[hybrid DFT (HSE06)] CsMnAs [P4/nmm]: calculated band gap Eg = 1.63 eV
[DFT (r2SCAN)] AlNbMn2 (100) [Fm-3m]: surface energy σ = 1.96 J m-2
[r2SCAN+rVV10] Bi2SbTe5 [P4/mmm]: cell volume per atom = 32.2 Å^3/atom
[DFT (r2SCAN)] dicalcium stannide (Ca2Sn) [Pnma]: shear modulus G = 19 GPa, Young's modulus of elasticity = 49 GPa
[r2SCAN+U] Sn4FeCd5Mg2O16 [C2]: ρ = 6.33 g/cc, ΔE vs. competing phases = 21 meV per atom
[HSE06 with spin-orbit coupling] PoTeSe [P21/m]: SOC-induced band gap narrowing (HSE06) = 0.00 eV, non-SOC HSE06 bandgap = 0.00 eV
[LAK] ordered BaMg1.5Zn0.5P2 [P-3m1]: formation energy per atom = -1.02 eV/atom
[r2SCAN+rVV10] WZrO5 [P4/nmm]: net spin moment = 0.00 μB/atom
[DFT (r2SCAN)] CdFe2Te4 [I-4]: bulk modulus K = 25 GPa
[r2SCAN+U] ordered Na0.25Li0.75FeMoO5 [Cm]: net spin moment = 0.00 μB/atom
[r2SCAN+rVV10] Ga5SrSb3 [P-43m]: bulk modulus K = 46 GPa
[r2SCAN+rVV10] Pd3Ru2Sb5 [P2_1/m]: ρ = 9.78 g/cc, ΔE vs. competing phases = 33 meV per atom, cohesive energy of the solid = 4.40 eV/atom, DOS(EF) = 0.38 per eV per atom
[DFT (r2SCAN)] NiMo6Te8 [P-1]: net spin moment = 0.00 μB/atom
[diffusion Monte Carlo on cohesion (with LDA's fixed nodes, against r2SCAN)] lithium metaborate (LiBO2) [I-42d]: DMC correction to the cohesive energy = 0.01 eV/atom
[hybrid DFT (HSE06)] Cs2Fe2HfO3(PO4)2 [P321]: cell volume per atom = 17.0 Å^3/atom
[DFT (r2SCAN)] Pt3AgO [P2/m]: ρ = 16.03 g/cc, ΔE vs. competing phases = 48 meV per atom, cohesive energy of the solid = 4.74 eV/atom, DOS(EF) = 0.72 per eV per atom